DFT results

Y₃AlO₆ [Cmc2₁] was studied in r²SCAN with the gap of HSE06, with independent particles, where its highest principal refractive index at 450 nm equals 1.92.
Within r²SCAN with the gap of HSE06, with independent particles, Ca₃Ga₄O₉ [Cmm2] is found to have a highest principal refractive index at 450 nm of 1.84.
Within r²SCAN with the gap of G₀W₀@r²SCAN, with independent particles, Ba₃WO₆ [Fm-3m] (gap: G0W0, wavelength: 450, height: 90) is found to have a highest principal refractive index at 450 nm of 2.08.
Within r²SCAN with the gap of HSE06, with independent particles, ScNbO4 [Cmmm] is found to have a highest principal refractive index at 450 nm of 2.46.